Within r2SCAN meta-GGA, In4As3Sb [Amm2] (-4.5% biaxial strain in the (001) plane) is found to have a strain energy of 31.39 meV per atom and a mean biaxial stress (tension positive) of -3.872 GPa.